First-principles data

tetragonal BaAlGeF (space group P4/nmm) by r²SCAN+rVV10 => mass density 4.88 g cm⁻³, E_coh per atom 4.66 eV/atom, DOS(EF) 0.116 per eV per atom
Th2PtC2 (space group I4/mmm) by PBE => mass density 12.36 g cm⁻³, energy relative to competing phases 49 meV/atom, E_coh per atom 7.36 eV/atom, DOS(EF) 0.32 per eV per atom
CaLu2Po4 (space group Cmmm) by r²SCAN+rVV10 => mass density 8.58 g cm⁻³, E_coh per atom 4.23 eV/atom, DOS(EF) 0.023 per eV per atom
Sr5Hg7Ti12O36 (space group Immm) by HSE06 => calculated energy band gap 3.07 eV
CeCo6Ni6B6 (space group R-3m) by r²SCAN => formation energy per atom -0.31 eV/atom
rhombohedral Na4SrSb2 (space group R-3m) by r²SCAN+rVV10 => V/N 29.4 Å³/atom
cubic HgF2 by r²SCAN+rVV10 => formation energy per atom -1.65 eV/atom [experiment: formation enthalpy -422.6 kJ/mol (fluorite (C1), 298.15 K)]
Sr2ZnP2 (space group Pmmn) by r²SCAN, averaged at 300 K => avg. mh* 0.39 mₑ